Simulation summary

Task: estimate the r2SCAN with HSE06 band edges result for an interstitial ruthenium atom in ferroelectric LiTaO$_{3}$ (remark: a lower state may be missing; a further charge may be stable; the carriers may be the host's own; a charge may not be stable).
Answer: most positive stable charge state 6 e